Calculated properties

crystal & system & theory & remark & E$_{seg}$ vs. substitutional solute in bulk CuAl$_{2}$ (E$_{seg}$ < 0: segregation favored) [eV] \\
\hline
P_Al at the (112)[1-10] symmetric tilt grain boundary in θ-CuAl$_{2}$ & solute on the roomiest Al site, 0.83 nm² of boundary per solute atom & DFT-r2SCAN & not checked against measurements & -0.20 \\